First-principles data

Q: What does revTPSS give for MnB₄ (Immm) (+4.5% shear strain between [001] and [100])?
A: The magnetization M is 0.12 μB per atom.